Ba3GaS4Br [I4/mcm] by HSE06 → calculated E_g (direct) 3.87 eV
Al1 Ge1 Na1 O4 [P6_3] by r2SCAN+rVV10 (remark: without LO-TO splitting) → ω_max(Γ) 1010 cm^-1
Mg(OH)Cl [R3m] by r²SCAN → theoretical density 2.48 g/cc
SiIBr3 [R3m] by rev-vdW-DF2 → V/N 37.6 Å³ per atom
Ac1 Au1 Sb2 [P4/nmm], element: Au by r²SCAN → mean screening shift of the Au 4f7/2 core level 0.18 eV
H6 Rb3 Rh1 [P-3m1] by HSE06 → calculated E_g (direct) 3.26 eV
In2ZrBr6 [R-3] by r2SCAN+rVV10 with independent particles and HSE06's gap → electronic contribution to the relative permittivity at the independent-particle level 5.04, Abbe coefficient 8.5, variation of the optical absorption onset with polarisation 0.11 eV, maximum theoretical power conversion efficiency (PCE) of a solar absorber layer 500 nm thick 4.0 %, absorption coefficient at 589 nm 0.00 per μm
Hg2SbBr [Pmma] by r2SCAN+D4 → net magnetic moment μ 0.00 μ_B/atom